DFT-LDA predicts that YScGaN3 in Imm2 (at 2.5 GPa) has an effective mass of electrons of 0.34 m0. HSE06+D3 gives C4H11NO2S in #31 an effective mass of electrons of 1.02 m0. r²SCAN+D3(BJ) predicts that C13H10N4Te5 in C2 (-0.75% biaxial strain in the (010) plane) (remark: doubtful) has an effective mass of electrons of 3.32 m0. LMBJ predicts that Na3TeF in #221 (+1.5% (001) biaxial strain, out-of-plane dimension fixed) has an effective mass of electrons of 0.37 m0. DFT (PBEsol) gives ordered Mg0.5Cd0.5S in #156 (in the MgZnS2 lattice) an effective mass of electrons of 0.21 m0. DFT-LDA gives C4H5N3Se in #2 an effective mass of electrons of 1.88 m0. rev-vdW-DF2 gives InGaS3 in #36 (-1% axial strain in the [001] direction) an effective mass of electrons of 0.19 m0. DFT (PBEsol) gives K2Cd2STeSe in #8 an effective mass of electrons of 0.19 m0. rVV10 gives C16H4Br4N4 in #2 (+2.4% biaxial strain parallel to (100)) (remark: doubtful) an effective mass of electrons of 2.86 m0. r2SCAN meta-GGA gives Ga4Se3S in P63mc (-1.2% uniaxial strain along [1-100]) an effective mass of electrons of 0.42 m0. mBEEF gives GaCuS2 in R-3m an effective mass of electrons of 0.34 m0. Experiment gives GaCuS2 (I-42d) an electron mass of 0.13 m_e (phase-shift-difference). PBEsol+D3 gives Cu2O in #224 an effective mass of electrons of 0.90 m0. When it is measured, the electron mass is 0.96 m_e. HSE06 hybrid DFT predicts that α-PbO in P4/nmm (+1% uniaxial strain along [100]) has an effective mass of electrons of 0.32 m0. r²SCAN+rVV10 predicts that C26H8Br2F14N2O4 in P-1 (at 2 GPa) has an effective mass of electrons of 2.14 m0. r2SCAN meta-GGA predicts that IrN2 in P21/c (-0.75% biaxial strain in the (100) plane) has an effective mass of electrons of 1.57 m0. WC predicts that Na2SrSe2 in #164 (+2% biaxial strain parallel to (11-20)) has an effective mass of electrons of 0.21 m0.